{"formula": "H_i near the o-HfO2(100)/a-SiO2 interface", "case": "4.0 Å from interface 2 on the orthorhombic HfO2 side, q = +1: bonded to 1 O, q = -2: bonded to 3 Hf", "xc": "HSE06", "remark": "one site in one model; a metastable level; the H stays a proton, with its electrons on the stack's own atoms; this method missed its lab check", "Fermi energy, from the orthorhombic HfO2 VBM, at which charge states +1 and 0 are equally stable [eV]": 5.22, "(+1/0) CTL below the CBM of orthorhombic HfO2 [eV]": 0.81, "Fermi level above the amorphous SiO2 VBM at which charge states +1 and 0 have equal formation energy [eV]": 5.62, "(+1/0) charge transition level below the CBM of amorphous SiO2 [eV]": 1.85, "Fermi energy, from the orthorhombic HfO2 VBM, at which charge states 0 and -1 are equally stable [eV]": 2.35, "(0/-1) CTL below the CBM of orthorhombic HfO2 [eV]": 3.69}